With GGA-PBE, we obtain for hafnium indium aluminum carbide (Hf<sub>4</sub>InAlC<sub>2</sub>) [P-6m2, hexagonal] a cell parameter a of 3.298 Å and a c-axis lattice parameter of 14.64 Å.

With GGA-PBEsol, we obtain for a neutral interstitial boron atom in Ti<sub>2</sub>NO [R-3m, rhombohedral] (simulation box of 28 atoms) a maximum host-atom displacement Δr<sub>max</sub> of 1.447 Å.